Simulation summary

the gas-phase ion-pair formation e⁻ + OiPr → MeCHO⁺ + CH3⁻ + e⁻, parent molecule: isopropoxyl radical | ωB97M-V//ωB97X-D3(BJ) (remark: not checked against measurements) | 0 K thermochemical threshold energy 10.31 eV
electron-impact fragmentation of RhI(CO)3 gas into the cation Rh(CO)3⁺ and the atomic anion I⁻ | ωB97M-V//ωB97X-D3(BJ) (remark: not checked against measurements) | 0 K thermochemical threshold energy 7.02 eV
the gas-phase dissociative ionization e⁻ + Hguan → (CH3)2NC(NH)NCH(CH3)2⁺ (rearranged) + iPr + 2 e⁻, parent molecule: N,N'-diisopropyl-N'',N''-dimethylguanidine | r2SCAN-D4//ωB97X-D3(BJ) | 0 K thermochemical threshold energy 8.50 eV
the gas-phase dissociative electron attachment e⁻ + WF5(OiPr) → WF5⁻ + OiPr | ωB97M-V//ωB97X-D3(BJ) (remark: not checked against measurements) | 0 K thermochemical threshold energy 1.52 eV